Simulation summary

compound, case, method, remark, formation energy (charge +1) [eV], formation energy (charge 0) [eV], formation energy (charge -1) [eV]
glassy Al2HfO5, "hydrogen dopant on an oxygen site, site mean, ε_F = ε_VBM, chemical potentials taken from the total energies of the H2 and O2 molecules", r2SCAN meta-GGA, the same calculation in HSE06 failed its lab check; a learned potential made the glass, 2.24, 6.27, 10.27
glassy HfSiO4, "interstitial hydrogen atom, mean across sites, Fermi energy at the valence band edge, with molecular H2 as the reference state", r2SCAN meta-GGA, the same calculation in HSE06 failed its lab check; a learned potential made the glass, -2.65, 1.61, 3.62
glassy Y2O3, "gadolinium dopant on an yttrium site, site average, E_F = 0 at the VBM, chemical potentials from bulk hcp Gd and hcp Y", r2SCAN meta-GGA, the same calculation in HSE06 failed its lab check; a learned potential made the glass, 0.37, 0.34, 4.34